Simulation summary

With LDA, we obtain for Zn/Mo co-substituted AlN in the layered hexagonal phase, kept flat, with cation-site fractions of 12.5% and 4.17%, respectively (zero external stress, random alloy modelled by one Al40Zn6Mo2N48 SQS) (remark: not checked against measurements) a unit-cell edge length a of 3.292 Å and a cell parameter c of 4.211 Å. Calculations on zinc blende Al0.83Sc0.17N with O on 12.5% of the anion sites and compensating vacancies on 4.17% of the cation sites (stress-free, one quasi-random Al38Sc8N42O6 cell) with r2SCAN (remark: not checked against measurements) yield a unit-cell edge length a of 4.436 Å. With r2SCAN, we obtain for Ga/Ta co-substituted Pca2₁ Hf0.5Zr0.5O2 (Ga on 6.25% of cation sites, Ta on 6.25% of cation sites) (zero external stress, random alloy modelled by one Hf14Zr14Ga2Ta2O64 SQS) (remark: not checked against measurements) a unit-cell edge length a of 5.274 Å, a cell length b of 5.021 Å and a cell parameter c of 5.060 Å. With LDA, we obtain for wurtzite GaN with Li on 12.5% of the cation sites and Ta on 12.5% of the cation sites (stress-free, one quasi-random Ga36Li6Ta6N48 cell) (remark: not checked against measurements) a unit-cell edge length a of 3.222 Å and a cell parameter c of 5.042 Å. Calculations on wurtzite GaN with Zn on 16.7% of the cation sites and Hf on 16.7% of the cation sites ((0001) film at 0% biaxial strain, one quasi-random Ga32Zn8Hf8N48 cell) with r2SCAN (remark: not checked against measurements) yield a unit-cell edge length a of 3.266 Å and a cell parameter c of 5.228 Å. Calculations on the disordered fcc Cu0.917Au0.083 alloy with r2SCAN yield a unit-cell edge length a of 3.635 Å, a mean first-neighbor Au-Au distance of 2.746 Å, a mean Au-Cu bond length of 2.626 Å and a mean first-neighbor Cu-Cu distance of 2.560 Å. Calculations on rocksalt-structured AlN with 16.7% of its cation sites taken by Zn and 16.7% by Ti (zero external stress, random alloy modelled by one Al32Zn8Ti8N48 SQS) with LDA (remark: not checked against measurements) yield a unit-cell edge length a of 4.091 Å. Calculations on Ca/Mo co-substituted Pca2₁ HfO2 (Ca on 6.25% of cation sites, Mo on 6.25% of cation sites) (zero external stress, random alloy modelled by one Hf28Ca2Mo2O64 SQS) with r2SCAN (remark: not checked against measurements) yield a unit-cell edge length a of 5.258 Å, a cell length b of 5.041 Å and a cell parameter c of 5.072 Å. With PBEsol, we obtain for rock-salt-structured MgO with Mg-site Be substitution (4 in 16 f.u.) (one quasi-random cell, (001) film clamped to the lattice of VN, space group P1, pseudocubic axes a ≤ b) (remark: not checked against measurements) a unit-cell edge length a of 4.062 Å, a unit-cell dimension b of 4.068 Å, a unit-cell edge length c of 4.273 Å, a V_f.u. of 17.64 Å3 and a maximum deviation from 90° of the angles between lattice vectors of 1.4 °. Calculations on perovskite SrTiO3 with 4 Ca for Sr in 8 formula units (one quasi-random cell, (001) film clamped to the lattice of SrMoO3, space group Pm, pseudocubic axes a ≤ b) with LDA (remark: not checked against measurements; for one orientation of the dopants) yield a unit-cell edge length a of 3.919 Å, a unit-cell dimension b of 3.919 Å, a unit-cell edge length c of 3.740 Å and a V_f.u. of 57.44 Å3. Calculations on Mg/Si co-substituted GaN in the layered hexagonal phase, kept flat, with cation-site fractions of 4.17% and 4.17%, respectively (zero external stress, random alloy modelled by one Ga44Mg2Si2N48 SQS) with r2SCAN (remark: not checked against measurements) yield a unit-cell edge length a of 3.303 Å and a cell parameter c of 4.697 Å. With PBEsol, we obtain for Pca2₁ HfO2 with 6.25% La on cation sites, compensated by vacancies on 1.56% of O sites ((001) thin film under +2% biaxial strain, one quasirandom Hf30La2O63 supercell) (remark: not checked against measurements) a unit-cell edge length a of 5.364 Å, a cell length b of 5.145 Å and a cell parameter c of 5.028 Å. With LDA, we obtain for a periodic stack of TiO2 and GeO2 (001) layers sharing one rutile lattice (repeated bilayer of 3 and 1 cation planes, free of stress, Amm2, ideal rutile basis ordered so that a ≤ b) (remark: not checked against measurements) a unit-cell edge length a of 4.510 Å, a unit-cell dimension b of 4.510 Å, a unit-cell edge length c of 2.915 Å, a V_f.u. of 29.66 Å3 and a maximum deviation from 90° of the angles between lattice vectors of 0.3 °. With LDA, we obtain for polar orthorhombic (Pca21) Hf0.5Zr0.5O2 with Mg on 3.12% of the cation sites and compensating vacancies on 1.56% of the O sites ((001) film at -1% biaxial strain, one quasi-random Zr16Hf15MgO63 cell) (remark: not checked against measurements) a unit-cell edge length a of 5.136 Å, a cell length b of 4.946 Å and a cell parameter c of 5.061 Å. With PBEsol, we obtain for perovskite SrTiO3:Ba (3 Ba_Sr per 4 f.u.) (lowest arrangement found, (001) film at +1% biaxial strain, space group Pmm2, pseudocubic axes a ≤ b) (remark: not checked against measurements; for one orientation of the dopants) a unit-cell edge length a of 4.005 Å, a unit-cell dimension b of 4.005 Å, a unit-cell edge length c of 3.919 Å, a V_f.u. of 62.87 Å3 and an average cation–anion–cation bond angle between linked octahedra of 172.5 °. With r2SCAN, we obtain for rocksalt-structured AlN with 25% of its cation sites taken by Mg and 25% by Si (zero external stress, random alloy modelled by one Al24Mg12Si12N48 SQS) (remark: not checked against measurements) a unit-cell edge length a of 4.061 Å. Calculations on layered hexagonal (held flat) AlN with Sc on 16.7% of the cation sites, with the dopants confined to every second basal plane (stress-free, Al40Sc8N48 cell) with r²SCAN+rVV10 yield a unit-cell edge length a of 3.362 Å and a cell parameter c of 4.213 Å. Calculations on polar orthorhombic (Pca21) HfO2 with Gd on 6.25% of the cation sites and compensating vacancies on 1.56% of the O sites (stress-free, one quasi-random Hf30Gd2O63 cell) with LDA (remark: not checked against measurements) yield a unit-cell edge length a of 5.199 Å, a cell length b of 4.996 Å and a cell parameter c of 5.029 Å. Calculations on layered hexagonal phase of Al0.67Sc0.33N with a gallium cation fraction of 25%, constrained to stay flat (zero external stress, random alloy modelled by one Al20Sc16Ga12N48 SQS) with PBEsol yield a unit-cell edge length a of 3.442 Å and a cell parameter c of 4.366 Å. Calculations on layered hexagonal phase of Al0.67Sc0.33N with titanium on 18.8% of the cation sites and a compensating cation-vacancy concentration of 6.25% of those sites, constrained to stay flat (zero external stress, random alloy modelled by one Al20Sc16Ti9N48 SQS) with PBEsol (remark: not checked against measurements) yield a unit-cell edge length a of 3.471 Å and a cell parameter c of 4.294 Å. With PBEsol, we obtain for layered hexagonal (held flat) GaN with Sc on 41.7% of the cation sites (clamped to the wurtzite phase's (0001) plane at +2% biaxial strain, one quasi-random Ga28Sc20N48 cell) (remark: not checked against measurements) a unit-cell edge length a of 3.398 Å and a cell parameter c of 4.641 Å. With RPBE, we obtain for Li2PdIn [F-43m] a lattice parameter along the a axis of 6.4901 Å. With r2SCAN, we obtain for MgSr [Pm-3m] a lattice parameter along the a axis of 4.197 Å. Calculations on wurtzite Al0.67Sc0.33N with La on 16.7% of the cation sites ((0001) film at -3% biaxial strain, one quasi-random Al24Sc16La8N48 cell) with r²SCAN+rVV10 (remark: not checked against measurements) yield a unit-cell edge length a of 3.314 Å and a cell parameter c of 5.346 Å.